{"formula": "Mg3Zn3S2Te3Se", "sg": "Cm", "case": "-2% uniaxial strain along [010]", "xc": "r2SCAN meta-GGA", "longest distance from Mg to its first shell of neighbours [Å]": 2.786, "mean transverse strain [%]": 0.602}
{"formula": "Mg2Cd3Se2Te3", "sg": "Imm2, orthorhombic", "case": "at 2 gigapascals", "xc": "r2SCAN meta-GGA", "longest distance from Mg to its first shell of neighbours [Å]": 2.744, "change in volume [%]": -4.140}
{"formula": "Mg3Zn2O5", "sg": "C2/m, monoclinic", "case": "-1.5% equibiaxial strain in (010)", "xc": "HSE06 hybrid DFT", "longest distance from Mg to its first shell of neighbours [Å]": 2.106, "strain normal to the (010) plane [%]": 0.918}
{"formula": "MgZnO2", "sg": "Pmmn", "case": "+2% biaxial strain in the (100) plane", "xc": "r2SCAN meta-GGA", "longest distance from Mg to its first shell of neighbours [Å]": 2.159, "strain normal to the (100) plane [%]": -1.199}